crystal  symmetry  system  method  remark  γ$_{surf}$ [J/m2]
cubic potassium hexafluorogermanate  -  (1 1 1) slab, t$_{film}$ = 14.2 Å  SevenNet-l3i5 (machine-learned potential)  -  0.12
β-bismuth trifluoride  -  (1 0 0) slab, t$_{film}$ = 16.3 Å  r2SCAN+D4  -  0.66
rhombohedral Cs$_{2}$K$_{2}$HgSb$_{2}$  R-3m  (11-20) slab, t$_{film}$ = 12.2 Å  PET-OMAD-S (machine-learned potential)  -  0.18
tetragonal Zr$_{5}$Ti$_{4}$Ir$_{4}$  I4/m  (1 1 0) slab, t$_{film}$ = 22.4 Å  PET-OMat-S (machine-learned potential)  -  1.90
rhombohedral CaLaAsSe  R3m  (11-20) slab, t$_{film}$ = 6.4 Å  BEEF-vdW  doubtful: it includes the strain energy of another functional's geometry  1.05
LaCuAuGe2  I-4m2  (100) surface, 10.7 Å film  r2SCAN  -  1.24
KGeF2Cl  P21/m  (010) surface, 11.7 Å film  vdW-DF2  doubtful: it includes the strain energy of another functional's geometry  0.19
tetragonal Ta$_{3}$Nb$_{4}$Mn  P4/mmm  (1 1 0) slab, t$_{film}$ = 11.3 Å  r2SCAN  doubtful: the cells may be in different spin or electronic states, so their differences needn't come from the stated change  2.43
CdHg2Zn2Te5  I-4m2  (100) surface, 4.5 Å film  r2SCAN  -  0.19
IrAg2CuAl4  P3m1  (11-20) surface, 8.4 Å film  LDA  doubtful: it includes the strain energy of another functional's geometry  1.69
rhombohedral RhPt$_{3}$Pd$_{3}$  R-3  (0001) slab, t$_{film}$ = 9.0 Å  r2SCAN+SOC  doubtful: it includes the strain energy of another functional's geometry  1.69
rhombohedral CoPdNi$_{3}$  R3m  (11-20) slab, t$_{film}$ = 5.1 Å  LDA  doubtful: it includes the strain energy of another functional's geometry  2.80
tetragonal MgNi$_{2}$Si$_{2}$  I4/mmm  (1 0 0) slab, t$_{film}$ = 7.6 Å  PBEsol  -  1.52
orthorhombic PtPd$_{2}$Cu  Cmcm  (0 0 1) slab, t$_{film}$ = 5.7 Å  PET-OMAD-S (machine-learned potential)  -  1.85
Zr2Ga  P63/mmc  (10-10) surface, 16.7 Å film  HSE06  doubtful: it includes the strain energy of another functional's geometry  2.12
tetragonal TaNi$_{2}$Al$_{5}$  I4/mmm  (1 0 0) slab, t$_{film}$ = 7.9 Å  PET-OMat-S (machine-learned potential)  -  1.73
BaIrGa2  P63/mmc  (10-10) surface, 11.1 Å film  PBEsol  -  1.05
M-type gadolinium tantalate  -  (1 1 0) slab, t$_{film}$ = 9.6 Å  PBEsol  -  1.07
rhombohedral Ga$_{2}$Al$_{2}$BAs$_{5}$  R3m  (11-20) slab, t$_{film}$ = 7.8 Å  PET-OMat-S (machine-learned potential)  -  0.51
tetragonal Ir$_{8}$Co  I4/mmm  (1 0 0) slab, t$_{film}$ = 4.0 Å  HSE06  doubtful: it includes the strain energy of another functional's geometry  2.74
tetragonal MgHfSb  P4/nmm  (0 0 1) slab, t$_{film}$ = 14.7 Å  PET-MAD-S 1.6 (machine-learned potential)  -  0.68
SrAl2Te4  P4/nbm  (100) surface, 12.3 Å film  PBEsol  -  0.23
tetragonal TiTa$_{4}$Nb$_{5}$  P4/mmm  (1 1 0) slab, t$_{film}$ = 9.3 Å  r2SCAN  -  2.27
hexagonal potassium bismuthide  P6$_{3}$/mmc  (0001) slab, t$_{film}$ = 16.3 Å  PET-OMAD-S (machine-learned potential)  -  0.17
tetragonal Ru$_{2}$Al$_{3}$  I4/mmm  (1 0 1) slab, t$_{film}$ = 9.0 Å  PET-MAD-S 1.6 (machine-learned potential)  -  2.73
orthorhombic Cu$_{2}$In  Cmcm  (0 0 1) slab, t$_{film}$ = 10.7 Å  HSE06  doubtful: it includes the strain energy of another functional's geometry  0.87
monoclinic Cs$_{2}$PbSn$_{2}$Te$_{4}$  C2/m  (0 1 0) slab, t$_{film}$ = 6.6 Å  r2SCAN  -  0.29
trigonal SnHgS$_{2}$  P-3m1  (11-20) slab, t$_{film}$ = 3.6 Å  TM  doubtful: it includes the strain energy of another functional's geometry  0.27
tetragonal MoIr$_{2}$Al  P4/mmm  (1 1 0) slab, t$_{film}$ = 8.0 Å  HSE06  doubtful: it includes the strain energy of another functional's geometry  3.09
tetragonal CrCo$_{4}$  I4/m  (0 0 1) slab, t$_{film}$ = 5.2 Å  PET-OMat-S (machine-learned potential)  -  2.72
monoclinic PtCuAl$_{4}$  C2/m  (0 0 1) slab, t$_{film}$ = 21.1 Å  r2SCAN  -  1.89
tetragonal V$_{5}$RhPt$_{4}$  P4/mmm  (1 1 0) slab, t$_{film}$ = 5.7 Å  optB88-vdW  doubtful: it includes the strain energy of another functional's geometry  2.75